DFT results

At the r²SCAN level, GePN3 [P21] shows a root-mean-square displacement of germanium atoms along a at 298 K of 0.058 Å, a √⟨u_b²⟩ of Ge at 298 K of 0.054 Å, an rms displacement of Ge along c at 298 K of 0.057 Å, a root-mean-square displacement of phosphorus atoms along a at 298 K of 0.054 Å, a √⟨u_b²⟩ of P at 298 K of 0.050 Å and an rms displacement of P along c at 298 K of 0.053 Å.
According to r²SCAN+U, Mn3Cr4CmO12 [Im-3] (at 300 K) has a 50% thermal conductivity accumulation frequency of 57 cm-1 and a 90% thermal conductivity accumulation frequency of 311 cm-1.
At the r²SCAN level, In5S8 [F-43m] shows a B/G of 3.98.
According to r²SCAN, Sn2Sr5Sb [I4/mcm] has a total magnetic moment per atom of 0.00 Bohr magnetons per atom.